DFT results

Ca6N2BiSb (Fm-3m) by LDA (VWN) -> mean electron mass 0.15 electron masses